Computed values

LuOs3B2 (P6/mmm, No. 191), Pt atom occupying an Os lattice site, 1 in every 18 substituted / DFT (PBE) / density of states within about 0.4 eV of the Fermi level 0.540 states/eV per atom
NiCuSi (F-43m, No. 216), neutral missing Cu atom, 24-atom host supercell / vdW-DF / density of states within about 0.4 eV of the Fermi level 0.453 states/eV per atom
WIr3O8 (Immm, No. 71) / DFT (LDA) / density of states within about 0.4 eV of the Fermi level 0.457 states/eV per atom
NbW3C4 (Pm-3m, No. 221) / DFT (PBEsol) / density of states within about 0.4 eV of the Fermi level 0.458 states/eV per atom / shear modulus (Hill average) 182.9 GPa / Young's modulus (Hill average) 471.9 GPa / highest zone-centre vibration of the computed cell 621.4 cm⁻¹